Calculated properties

HSE06 hybrid DFT run on BaAgGa3(100) (No. 107), slab thickness = 4.5 Å (remark: doubtful) finished: density of states within about 0.2 eV of the Fermi level = 0.592 states/eV per atom